DFT results

Task: estimate the r²SCAN result for intermetallic Pt8Cu2In (C2/m, monoclinic).
Answer: mean ε2 over 800–2500 nm (interband only, no Drude term) 67

Task: estimate the r2SCAN+rVV10 result for RbCdScS3 (rubidium cadmium scandium sulfide) (P21/m, monoclinic).
Answer: closest Cd–S contact distance 2.45 Å, closest Sc–S contact distance 2.48 Å and closest Rb–S contact distance 3.28 Å

Q: What does r2SCAN+rVV10 give for C13H12CrO5 (P-1, triclinic)?
A: The mean net atomic charge of Cr from Bader analysis is 1.19 e, the mean net atomic charge of H from Bader analysis is 0.08 e, the mean net atomic charge of C from Bader analysis is 0.29 e and the mean net atomic charge of O from Bader analysis is -1.18 e.

Q: What does r²SCAN give for intermetallic CaFe6Al6 (Immm, orthorhombic)?
A: The ΔH_f is -0.24 eV/atom.

Task: estimate the r²SCAN result for intermetallic W4Al11 (P-1, triclinic).
Answer: Im ε_inter at ħω = 3 eV 18 and Im ε_inter at ħω = 5 eV 18

Q: What does r²SCAN give for intermetallic ScMg2Zn3 (P4/mmm, tetragonal)?
A: The mean net atomic charge of Sc from Bader analysis is 1.37 e, the mean net atomic charge of Mg from Bader analysis is 1.53 e and the mean net atomic charge of Zn from Bader analysis is -1.48 e.

Task: estimate the r²SCAN result for LaGaSi (lanthanum gallium silicide) (I41md, tetragonal).
Answer: intensity reflection coefficient at 450 nm 45 %, intensity reflection coefficient at 550 nm 45 %, intensity reflection coefficient at 633 nm 51 % and intensity reflection coefficient at 650 nm 52 %

Q: What does r2SCAN shifted to the HSE06 gap give for ZnAu2F8 (zinc gold fluoride) (P4/mcc, tetragonal)?
A: The ordinary refractive index at 589 nm is 1.69 and the refractive index for 589 nm light polarised parallel to the c-axis is 1.81.

Task: estimate the r²SCAN result for intermetallic ZrTaMn (Imma, orthorhombic) (remark: metallic, and in good metals electrons carry most of the heat).
Answer: B/G ratio 1.82, longitudinal wave velocity 4.58 km s⁻¹, transverse elastic wave velocity v_t 2.58 km s⁻¹, average sound velocity 2.87 km s⁻¹, Θ_D 325 K and κ_L,min 0.79 W/m·K

Task: estimate the r²SCAN result for Rb2TiTeO6 (R3).
Answer: mean Bader basin volume V_Bader of Rb 23.7 Å^3, mean Bader basin volume V_Bader of Ti 7.2 Å^3, mean Bader basin volume V_Bader of Te 9.1 Å^3 and mean Bader basin volume V_Bader of O 15.5 Å^3

Q: What does r2SCAN+rVV10 shifted to the HSE06 gap give for AsSe (P212121, orthorhombic)?
A: The theoretical excess of the optical onset over the energy gap is 0.42 eV, the direct absorption onset at α = 10 μm⁻¹ is 2.06 eV, the α at 589 nm (direct transitions only) is 13 per μm and the limiting efficiency of a 0.5-micrometre-thick solar cell based on the direct absorption spectrum is 20.6 %.

Q: What does r²SCAN give for Sc2Zn17 (R-3m)?
A: The Sc-site V_zz is 0.13 ×10²¹ V/m², the Sc quadrupolar asymmetry parameter η_Q is 0.00, the magnitude of the Sc quadrupole coupling constant is 0.678 MHz and the Sc NQR frequency ν_NQR (highest line) is 0.145 MHz.

Task: estimate the r2SCAN+U result for CuFe3P4O16 (Pm, monoclinic).
Answer: Cu-site V_zz 4.25 ×10²¹ V/m², Cu quadrupolar asymmetry parameter η_Q 0.57, magnitude of the Cu quadrupole coupling constant 22.6 MHz and Cu NQR frequency ν_NQR (highest line) 11.9 MHz

Q: What does r2SCAN+rVV10 give for C14H11Cl2NO (Cc, monoclinic)?
A: The valence-band separation E_v1 − E_v2 is 0.19 eV.

Q: What does r2SCAN with spin–orbit coupling give for C12H10Cl2NNaO5 (P-1)?
A: The valence-band spin splitting is 0.00 meV, the spin-splitting parameter α of the valence band is 0.00 eV Å, the spin splitting Δ_CB is 0.00 meV and the conduction-band spin-splitting coefficient α is 0.00 eV Å.

Q: What does r2SCAN+U shifted to the HSE06 gap give for BaTi10O20 (barium titanium oxide) (P-1, triclinic)?
A: The index of refraction at 43° to the b-axis for a wavelength of 589 nm is 1.79, the real part of the refractive index at 589 nm with the electric field 53° off the a axis is 2.19 and the real part of the refractive index at 589 nm with the electric field 51° off the a axis is 2.23.